silicon tetrahydride (SiH<sub>4</sub>) in #15 (P = 2 GPa) was studied in DFT-LDA, where its cell volume per atom equals 8.8 Å3/atom.
CsRbV2N4 in F-43m (-3.6% biaxial strain in the (001) plane, other dimensions held) was studied in MS-PBEl, where its strain energy E<sub>s</sub> equals 37.01 meV atom⁻¹ and its average in-plane stress (tensile positive) equals -9.358 GPa.
Within AM05, Sn<sub>4</sub>Ta<sub>4</sub>TeSe<sub>3</sub> in #107 (+2% equibiaxial strain in (001), other strain components zero) is found to have a density of states within about 0.4 eV of the Fermi energy of 0.417 states/eV per atom.
AgCNS in C2/c (-0.5% biaxial strain in the (100) plane) was studied in DFT (PBEsol), where its reciprocal of the direction-averaged inverse hole effective mass equals 1.063 mₑ, its strain energy E<sub>s</sub> equals -0.006 meV atom⁻¹ and its average in-plane stress (tensile positive) equals -0.009 GPa.
discandium trisulfide (Sc<sub>2</sub>S<sub>3</sub>) in #70 (-1.6% [001] uniaxial strain) was studied in r2SCAN meta-GGA, where its calculated band gap equals 1.28 eV. Experiment gives unstrained Sc2S3 (Fddd) a band gap of 2.8 eV.
In5Al3PSb7 in Pmm2 was studied in r2SCAN meta-GGA, where its ΔH<sub>f</sub> equals -0.24 eV/atom.
Ta<sub>2</sub>W<sub>3</sub>Mo<sub>2</sub> in #166 was studied in TASK, where its density of states within about 0.2 eV of the Fermi energy equals 0.366 states/eV per atom.
Within GFN1-xTB (tight binding), SC16 gallium monoarsenide in #205 (+1.6% equibiaxial strain in (001)) is found to have a strain energy E<sub>s</sub> of 3.806 meV atom⁻¹ and an average in-plane stress (tensile positive) of 1.682 GPa.
SnVS<sub>3</sub>Se in #6 was studied in DFT-LDA, where its magnetic moment per atom equals 0.12 μB/atom.
La<sub>2</sub>Ni<sub>4</sub>InSi<sub>3</sub> in #115 was studied in r2SCAN meta-GGA, where its reflectance at 589 nm equals 48.65 %, its real part of the complex refractive index at 589 nm equals 2.552, its optical constant k at λ = 589 nm equals 2.695, its real part of the complex refractive index at 193 nm equals 1.712 and its optical constant k at λ = 193 nm equals 1.925.
TiZrCN in #123 was studied in DFT (PBEsol), where its calculated band gap equals 0.00 eV.
Ca<sub>6</sub>SO<sub>2</sub>F<sub>6</sub> in #162 was studied in rVV10, where its minimum optical phonon frequency ω<sub>min</sub> at the Γ point (imaginary modes negative) equals 71.49 cm^-1.